{"compound": "cyclo[CH2CH2CH2CH2CH2CH2CHCH]* dissociating to cyclo[CH2CH2CH2CHCH2CH2CHCH]* + H* on the θ-phase CuAl2(101) surface with Al/Cu termination", "method": "RPBE//rev-vdW-DF2", "TS energy vs. gas-phase reactant [eV]": 2.01}
{"compound": "HCOOH* → CHOH* + O* on Ru(0001) with 1.9 nm⁻² of preadsorbed 1,3-cyclohexadiene", "system": "1.59 nm² cell, chd: 1,3-cyclohexadiene", "method": "optB88-vdW//rev-vdW-DF2", "remark": "the same calculation in rev-vdW-DF2 missed its lab check on clean surfaces' barriers; any barrier to entering the layer is left out", "TS energy vs. gas-phase reactant [eV]": -0.15}
{"compound": "reaction Ir(MeCp)(cod)* → Ir(cyclo[C(CH2)CHCHCHCH])(cod)* + H* on Ir(111) precovered with 5.6 CO per nm²", "system": "1.61 nm² cell, cod: 1,5-cyclooctadiene", "method": "optB88-vdW//rev-vdW-DF2", "remark": "the same calculation in rev-vdW-DF2 missed its lab check on clean surfaces' barriers; any barrier to entering the layer is left out", "TS energy vs. gas-phase reactant [eV]": -0.47}
{"compound": "HI* → H* + I* on CO-precovered Rh(111) (9.9 CO/nm²)", "system": "surface cell area 1.01 nm²", "method": "rev-vdW-DF2", "remark": "this method missed its lab check on clean surfaces' barriers; any barrier to entering the layer is left out", "TS energy vs. gas-phase reactant [eV]": 0.03}